{"formula": "Bi₂Ba₄S", "sg": "P2₁/c", "xc": "DFT (PBE)", "energy relative to competing phases [meV per atom]": 45}
{"formula": "Zr4BeP", "sg": "I422", "xc": "r2SCAN meta-GGA", "energy relative to competing phases [meV per atom]": -14}
{"formula": "NiHfBC", "sg": "P4/nmm", "xc": "r2SCAN meta-GGA", "energy relative to competing phases [meV per atom]": 32, "D(EF) [per eV per atom]": 0.49}
{"formula": "AlAgCs₂C₆", "sg": "Amm2", "xc": "r2SCAN meta-GGA", "energy relative to competing phases [meV per atom]": 362}
{"formula": "WK₄O₄Te", "sg": "P3m1", "xc": "r²SCAN+rVV10", "energy relative to competing phases [meV per atom]": 55}
{"formula": "Cr₄K₃F₁₂", "sg": "R3̄", "xc": "r²SCAN+U+rVV10", "energy relative to competing phases [meV per atom]": 27}
{"formula": "Y₂O₅Te", "sg": "P2₁", "xc": "DFT (PBE)", "energy relative to competing phases [meV per atom]": 33}
{"formula": "LuAgF4", "sg": "I4/mcm", "xc": "r2SCAN meta-GGA", "energy relative to competing phases [meV per atom]": 35}